Computed values

Q: What does PBEsol ΔSCF on r2SCAN+rVV10 geometries give for a surface N atom (bonded to H and Si, and to Si of the adsorbate; 1.1 Å below the adsorbate-free surface's top heavy atom) beside intact adsorbed SiCl4 on amorphous Si$_3$N$_4$ slab terminated by NH$_2$ (4.3 nm⁻²) and NH (4.3 nm⁻²) (adsorbed at an areal density of 0.86/nm²) (remark: its lab check passed, but had no case like this; one small patch, and a learned potential made the glass; the surface is metastable, as it has a lower form; a bond of the surface opens)?
A: The BE(N 1s) relative to E$_{vac}$ of the surface prior to adsorption (single-line experimental calibration) is 401.74 eV and the E$_B$(N 1s) − E$_B$(substrate N 1s) is 0.58 eV.

Q: What does PBEsol ΔSCF on r2SCAN+rVV10 geometries give for an N atom (in F2N; bonded to 2 F, and to C of the surface) of reacted NF3 (split into CH3F2N (with CH3 from the slab, with no bond to the surface) and F (on Si)) on α-cristobalite SiO2(101) with 4.9 Si-CH3 per nm² (coverage 0.61 per nm²) (remark: its lab check passed, but had no case like this; other products may be lower; less sure, as electrons probably drifted into a level that the hole pulls down)?
A: The BE(N 1s) relative to E$_{vac}$ of the surface prior to adsorption (single-line experimental calibration) is 409.21 eV.